Co (0001), bare, reaction Mo(PhEt)2 → C16H19Mo* + H* (by C-H scission; Mo(PhEt)2 = bis(ethylbenzene)molybdenum), lateral cell area: 1.47 nm² | r²SCAN+rVV10 (remark: not checked against measurements; a structure isn't fully relaxed) | adsorbed-product state energy with respect to the isolated reactants (with annealing of the surface) -2.53 eV
bare cubic-phase TaN(100) with a distortion, reaction SiMe2(NMe2)2 → SiMe2(NMe2)* + NMe2* (SiMe2(NMe2)2 = bis(dimethylamino)dimethylsilane), lateral cell area: 1.54 nm² | r²SCAN+rVV10 (remark: not checked against measurements; a structure isn't fully relaxed; the ideal slab's distortion is peculiar to this cell) | ΔE_r for forming the adsorbed products from the non-interacting reactants -2.47 eV
Mo (110), bare, reaction [C6H12BO2]* + MoCl5 → Cl* + [C6H12BO2]MoCl4* at a full inhibitor layer of pinacolborane (bound by HBpin → BC6H12O2* + ½ H2; 2.6 per nm²), lateral cell area: 1.54 nm² | r²SCAN+rVV10 (remark: not checked against measurements) | ΔE_r for forming the adsorbed products from the non-interacting reactants -3.14 eV
bare WC(0001), ending in W, reaction HfCp(NMe2)3 → Hf(NMe2)3* + C5H5* (HfCp(NMe2)3 = (cyclopentadienyl)tris(dimethylamido)hafnium), 0.88 nm² cell | RPBE//r²SCAN+rVV10 (remark: not checked against measurements) | adsorbed-product state energy with respect to the isolated reactants (with annealing of the surface) 0.89 eV
bare TiN(100) surface, reaction Ru(chd)(CO)3 → Ru(chd)(CO)2* + CO* (Ru(chd)(CO)3 = tricarbonyl(1,3-cyclohexadiene)ruthenium) at a full inhibitor layer of aniline (bound by aniline → C6H6N* + ½ H2; 4.5 per nm²), less one molecule per cell,, lateral cell area: 1.78 nm² | r²SCAN+rVV10 (remark: not checked against measurements) | ΔE_r for forming the adsorbed products from the non-interacting reactants 0.05 eV
W(110), with half a layer of O in threefold hollows (2×1), reaction Ru(tmm)(CO)3 → C7H5O3Ru* + H* (by C-H scission, on the surface's metal atoms; Ru(tmm)(CO)3 = tricarbonyl(trimethylenemethane)ruthenium), 1.13 nm² cell | optB88-vdW//r²SCAN+rVV10 (remark: not checked against measurements) | ΔE_r for forming the adsorbed products from the non-interacting reactants -0.92 eV
amorphous SiO2 with 4.1 OH per nm², reaction Co(CO)3(NO) → Co(CO)2(NO)* + CO at a full inhibitor layer of (dimethylamino)trimethylsilane (bound by SiMe3(NMe2) + H* → SiC3H9* + C2H7N; 2.8 per nm²), less one molecule per cell,, 1.45 nm² cell | HSE06-D3(BJ)//r²SCAN+rVV10 (remark: not checked against measurements; its electronic state is in doubt; one patch of a glass that a learned potential made; the slab has a lower form) | ΔE_r for forming the adsorbed products from the non-interacting reactants 0.68 eV | ΔE, separated reactants → separated products 0.82 eV
4H-SiC(0001), with one H on each top Si atom, reaction Si-H* + Ru(dmbd)(CO)3 → Si-Ru(CO)3(dmbd·H)* (Ru(dmbd)(CO)3 = tricarbonyl(2,3-dimethylbutadiene)ruthenium), 0.98 nm² cell | rev-vdW-DF2//r²SCAN+rVV10 (remark: not checked against measurements; on the hexagonally stacked one of this polytype's two terraces) | ΔE_r for forming the adsorbed products from the non-interacting reactants 1.30 eV
Cu (111), bare, reaction Ru(PhEt)(Et-chd) → Ru(PhEt)* + Et-chd* (Ru(PhEt)(Et-chd) = (1-ethyl-1,4-cyclohexadiene)(ethylbenzene)ruthenium) at a full inhibitor layer of acetylacetone (enol) (bound by Hacac → C5H7O2* + ½ H2; 2.7 per nm²), less one molecule per cell,, lateral cell area: 1.48 nm² | r²SCAN+rVV10 (remark: not checked against measurements; a spectator ligand has slipped on or left its metal; the inhibitors move aside, over an unknown barrier) | ΔE_r for forming the adsorbed products from the non-interacting reactants 0.07 eV
Ru (0001), bare, reaction Hf(NMe2)4 → Hf(NMe2)3* + NMe2* (Hf(NMe2)4 = tetrakis(dimethylamido)hafnium) at a full inhibitor layer of p-toluidine (bound by toluidine → C7H8N* + ½ H2; 1.9 per nm²), lateral cell area: 1.57 nm² | rev-vdW-DF2//r²SCAN+rVV10 (remark: not checked against measurements; the inhibitors move aside, over an unknown barrier) | ΔE_r for forming the adsorbed products from the non-interacting reactants 0.28 eV
β-Si3N4(0001) with 6.0 OH and 6.0 NH per nm², carrying the product of O-H* + Mo(PhEt)2 → O-Mo(PhEt)(PhEt·H)*, reaction Mo(PhEt)(PhEt·H)* + H2 → Mo(PhEt·H)(H2)* + PhEt (with the co-reactant's H-H bond parted), lateral cell area: 1.50 nm² | optB88-vdW//r²SCAN+rVV10 (remark: not checked against measurements; the reference surface relaxed to a lower form; the slab has a lower form; the surface rearranged as it relaxed) | ΔE, separated reactants → separated products 0.44 eV
H-terminated Si₀.₅Ge₀.₅(100)-(2×1) (one H per dimer atom), reaction Ge-H* + HfCp(NMe2)3 → Ge-Hf(C5H5)(NMe2)2* + HNMe2 (HfCp(NMe2)3 = (cyclopentadienyl)tris(dimethylamido)hafnium), lateral cell area: 1.22 nm² | optB88-vdW//r²SCAN+rVV10 (remark: not checked against measurements; one random arrangement of the alloy) | ΔE_r for forming the adsorbed products from the non-interacting reactants -1.10 eV | ΔE, separated reactants → separated products -0.59 eV | energy required to desorb the gaseous product 0.51 eV
amorphous HfO2 with 6.7 OH per nm², reaction [C7H8N]* + HfCl4 → Cl* + [C7H8N]HfCl3 at a full inhibitor layer of p-toluidine (bound by toluidine + OH* → C7H8N* + H2O; 4.2 per nm²), 1.19 nm² cell | HSE06-D3(BJ)//r²SCAN+rVV10 (remark: not checked against measurements; one patch of a glass that a learned potential made) | ΔE_r for forming the adsorbed products from the non-interacting reactants -0.34 eV | ΔE, separated reactants → separated products 0.53 eV
F-terminated amorphous Al₂O₃ (7.2 F nm⁻²), reaction HfCl4 → HfCl3* + Cl* at a full inhibitor layer of (dimethylamino)trimethylsilane (bound by SiMe3(NMe2) → SiMe3(NMe2)*; 0.9 per nm²), lateral cell area: 1.11 nm² | rev-vdW-DF2//r²SCAN+rVV10 (remark: not checked against measurements; one patch of a glass that a learned potential made; the slab has a lower form) | ΔE_r for forming the adsorbed products from the non-interacting reactants -1.11 eV
disordered RuO2 layer on Ru(0001), with 3.8 OH per nm² (a model of ruthenium's native oxide), reaction O-H* + Ru(chd)(CO)3 → O-Ru(CO)3(chd·H)* (Ru(chd)(CO)3 = tricarbonyl(1,3-cyclohexadiene)ruthenium), 1.57 nm² cell | r²SCAN+rVV10 (remark: not checked against measurements; one patch of a glass that a learned potential made; other bonds change too) | ΔE_r for forming the adsorbed products from the non-interacting reactants -0.91 eV
amorphous MoO3 with 4.1 OH per nm² (a model of molybdenum's native oxide), reaction Ru(tmm)(CO)3 → Ru(tmm)(CO)2* + CO (Ru(tmm)(CO)3 = tricarbonyl(trimethylenemethane)ruthenium) at a full inhibitor layer of butanethiol (bound by BuSH + OH* → C4H9S* + H2O; 4.1 per nm²), less one molecule per cell,, 1.46 nm² cell | rev-vdW-DF2//r²SCAN+rVV10 (remark: not checked against measurements; one patch of a glass that a learned potential made) | ΔE_r for forming the adsorbed products from the non-interacting reactants 1.15 eV | ΔE, separated reactants → separated products 1.33 eV
Si(110), with one H on each top Si atom, reaction Si-H* + MoCl5 → Si-MoCl4* + HCl, 1.25 nm² cell | r²SCAN+rVV10 (remark: not checked against measurements) | ΔE_r for forming the adsorbed products from the non-interacting reactants 0.54 eV | ΔE, separated reactants → separated products 0.73 eV | net reaction energy with reactants and products at infinite separation and the surface annealed 0.44 eV | energy required to desorb the gaseous product 0.19 eV
w-CoO(0001) with a bridging OH density of 5.7 × 10¹⁴ cm⁻² (Co native oxide model), reaction O-H* + Hf(NO3)4 → O-Hf(NO3)3* + HNO3, lateral cell area: 1.40 nm² | optB88-vdW//r²SCAN+rVV10 (remark: not checked against measurements; this method nearly closes the oxide's gap) | ΔE_r for forming the adsorbed products from the non-interacting reactants -1.61 eV | ΔE, separated reactants → separated products -1.42 eV | energy required to desorb the gaseous product 0.20 eV
hydroxylated w-ZnO(0001) with 5.6 bridging OH nm⁻², reaction O-H* + HfCp(NMe2)3 → O-Hf(C5H5)(NMe2)2* + HNMe2 (HfCp(NMe2)3 = (cyclopentadienyl)tris(dimethylamido)hafnium), lateral cell area: 1.08 nm² | optB88-vdW//r²SCAN+rVV10 (remark: not checked against measurements; other bonds change too; the polar slab has an unscreened field) | ΔE_r for forming the adsorbed products from the non-interacting reactants -2.65 eV | ΔE, separated reactants → separated products -2.28 eV | energy required to desorb the gaseous product 0.37 eV
Pt (111), bare, reaction [C5H4N]* + MoO2Cl2 → Cl* + [C5H4N]MoO2Cl* at a full inhibitor layer of pyridine (bound by pyridine → C5H4N* + ½ H2; 4.2 per nm²), lateral cell area: 1.67 nm² | rev-vdW-DF2//r²SCAN+rVV10 (remark: not checked against measurements) | ΔE_r for forming the adsorbed products from the non-interacting reactants 0.66 eV